DD-RSH-CAM run on HfZrO4 (space group P21), H on O's site, an ordered alloy, on the 2a site with 2 Zr + 1 Hf + 1 O neighbours at a mean 2.21 Å (remark: the carriers may be the host's own; a charge may not be stable; this method missed its lab check on levels) finished: photoluminescence linewidth at 300 K for recombination of a valence-band hole with the defect in charge state 0 = 0.66 eV
HSE06 hybrid DFT run on hexagonal BN, interstitial Co (Co_i) (remark: a lower state may be missing; this method missed its lab check on levels) finished: photoluminescence linewidth at 300 K for recombination of a valence-band hole with the defect in charge state 0 = 0.71 eV
HSE06 hybrid DFT run on cubic CdS (space group F-43m), Cd-site Cu (Cu_Cd) (remark: this method missed its lab check on levels) finished: photoluminescence linewidth at 300 K for recombination of a conduction-band electron with the defect in charge state 0 = 0.29 eV
HSE06 hybrid DFT run on CuAu-I Ga0.5Al0.5As, interstitial Ti (Ti_i), an ordered alloy (remark: a lower state may be missing; this method missed its lab check on levels) finished: photoluminescence linewidth at 300 K for recombination of a conduction-band electron with the defect in charge state +2 = 0.21 eV
HSE06 hybrid DFT run on tungstenite (WS2) (space group P63/mmc), W-site Rh (Rh_W) finished: photoluminescence linewidth at 300 K for recombination of a conduction-band electron with the defect in charge state 0 = 0.20 eV
DD-RSH-CAM run on baddeleyite-type HfO2, Hf-site Re (Re_Hf) finished: photoluminescence linewidth at 300 K for recombination of a conduction-band electron with the defect in charge state +1 = 0.88 eV
DD-RSH-CAM run on alpha-AlF3, interstitial Zn (Zn_i) (remark: a lower state may be missing; this method missed its lab check on levels) finished: photoluminescence linewidth at 300 K for recombination of a valence-band hole with the defect in charge state +1 = 0.95 eV
DD-RSH-CAM run on YAG (Al5Y3O12) (space group Ia-3d), Y-site Si (Si_Y) (remark: a charge may not be stable; this method missed its lab check on levels) finished: photoluminescence linewidth at 300 K for recombination of a valence-band hole with the defect in charge state 0 = 1.02 eV
HSE06 hybrid DFT run on zinc-blende BP, B-site Ti (Ti_B) (remark: this method missed its lab check on levels) finished: photoluminescence linewidth at 300 K for recombination of a valence-band hole with the defect in charge state 0 = 0.28 eV
DD-RSH-CAM run on ζ-Nb2O5, interstitial Li (Li_i) (remark: a lower state may be missing; this method missed its lab check on levels) finished: photoluminescence linewidth at 300 K for recombination of a valence-band hole with the defect in charge state 0 = 0.67 eV
DD-RSH-CAM run on tetragonal TiBaO3 (space group P4mm), Ba-site Ta (Ta_Ba) (remark: the perfect host is probably unstable at 0 K) finished: photoluminescence linewidth at 300 K for recombination of a valence-band hole with the defect in charge state +2 = 0.79 eV
HSE06 hybrid DFT run on zinc-blende AlP (space group F-43m), interstitial W (remark: a lower state may be missing; this method missed its lab check on levels) finished: photoluminescence linewidth at 300 K for recombination of a valence-band hole with the defect in charge state 0 = 0.26 eV
HSE06 hybrid DFT run on ZnTe (space group F-43m), Si on Te's site finished: photoluminescence linewidth at 300 K for recombination of a conduction-band electron with the defect in charge state -1 = 0.31 eV
DD-RSH-CAM run on Si2CN4 (space group Aea2), Si-site Ga (Ga_Si) (remark: this method missed its lab check on levels) finished: photoluminescence linewidth at 300 K for recombination of a conduction-band electron with the defect in charge state 0 = 0.65 eV
HSE06 hybrid DFT run on wurtzite AlN (space group P63mc), Al-site K (K_Al) finished: photoluminescence linewidth at 300 K for recombination of a conduction-band electron with the defect in charge state -1 = 0.64 eV
HSE06 hybrid DFT run on B-Ta2O5 (space group C2/c), interstitial W (W_i) (remark: a lower state may be missing; an unsure finite-size correction; this method missed its lab check on levels) finished: photoluminescence linewidth at 300 K for recombination of a valence-band hole with the defect in charge state +5 = 0.72 eV
HSE06 hybrid DFT run on ordered Ga0.125Al0.875N (space group Cm), interstitial Ru (Ru_i), an ordered alloy (remark: a lower state may be missing; this method missed its lab check on levels) finished: photoluminescence linewidth at 300 K for recombination of a valence-band hole with the defect in charge state +1 = 0.72 eV
DD-RSH-CAM run on zinc-blende GaP, Ga-site Cu (Cu_Ga) (remark: may be too deep; this method missed its lab check on levels) finished: photoluminescence linewidth at 300 K for recombination of a valence-band hole with the defect in charge state -2 = 0.27 eV
HSE06 hybrid DFT run on 4H-SiC, Si-site Ta (Ta_Si), on the 2a site with 4 C neighbours at a mean 1.88 Å (remark: a lower state may be missing) finished: photoluminescence linewidth at 300 K for recombination of a valence-band hole with the defect in charge state 0 = 0.45 eV
DD-RSH-CAM run on monoclinic ZrO2 (space group P21/c), interstitial Mn (Mn_i) (remark: a lower state may be missing; this method missed its lab check on levels) finished: photoluminescence linewidth at 300 K for recombination of a valence-band hole with the defect in charge state +2 = 0.69 eV
HSE06 hybrid DFT run on ordered Sc0.125Al0.875N (space group Cm), Al-site Fe (Fe_Al), an ordered alloy, on the 2a site with 4 N neighbours at a mean 1.91 Å (remark: this method missed its lab check on levels) finished: photoluminescence linewidth at 300 K for recombination of a valence-band hole with the defect in charge state -1 = 0.58 eV
HSE06 hybrid DFT run on Al3YN4 (space group Cm), interstitial B (B_i), an ordered alloy (remark: a lower state may be missing; a charge may not be stable; this method missed its lab check on levels) finished: photoluminescence linewidth at 300 K for recombination of a valence-band hole with the defect in charge state 0 = 0.78 eV
HSE06 hybrid DFT run on ZrSiO4 (space group I41/amd), Ir on Zr's site finished: photoluminescence linewidth at 300 K for recombination of a conduction-band electron with the defect in charge state 0 = 0.67 eV
HSE06 hybrid DFT run on cubic diamond (C), La at a substitutional site (La_C) (remark: not converged with the cell's size; not checked against measurements) finished: photoluminescence linewidth at 300 K for recombination of a valence-band hole with the defect in charge state -1 = 0.39 eV
DD-RSH-CAM run on fluorite CeO2, Ce-site Mg (Mg_Ce) finished: photoluminescence linewidth at 300 K for recombination of a conduction-band electron with the defect in charge state +1 = 0.90 eV
HSE06 hybrid DFT run on zinc-blende CdTe (space group F-43m), Cd-site Pt (Pt_Cd) finished: photoluminescence linewidth at 300 K for recombination of a valence-band hole with the defect in charge state -1 = 0.26 eV
DD-RSH-CAM run on alpha-Si3N4, interstitial As (As_i) (remark: a lower state may be missing; this method missed its lab check on levels) finished: photoluminescence linewidth at 300 K for recombination of a conduction-band electron with the defect in charge state +1 = 0.80 eV
HSE06 hybrid DFT run on rutile GeO2, Ge-site Mo (Mo_Ge) finished: photoluminescence linewidth at 300 K for recombination of a valence-band hole with the defect in charge state 0 = 0.67 eV
HSE06 hybrid DFT run on wurtzite GaN, Ga-site Hg (Hg_Ga) (remark: a charge may not be stable; not checked against measurements) finished: photoluminescence linewidth at 300 K for recombination of a conduction-band electron with the defect in charge state 0 = 0.39 eV
HSE06 hybrid DFT run on ordered In0.125Al0.875N (space group Cm), N-site Si (Si_N), an ordered alloy, on the 2a site with 4 Al neighbours at a mean 1.94 Å (remark: not checked against measurements) finished: photoluminescence linewidth at 300 K for recombination of a valence-band hole with the defect in charge state -1 = 0.53 eV
HSE06 hybrid DFT run on rock-salt MgO, interstitial Co (Co_i) (remark: a lower state may be missing; this method missed its lab check on levels) finished: photoluminescence linewidth at 300 K for recombination of a conduction-band electron with the defect in charge state +2 = 0.86 eV
DD-RSH-CAM run on 3R-MoS2, S-site Si (Si_S), on the 3a site with 3 Mo neighbours at a mean 2.40 Å (remark: a lower state may be missing) finished: photoluminescence linewidth at 300 K for recombination of a valence-band hole with the defect in charge state -2 = 0.22 eV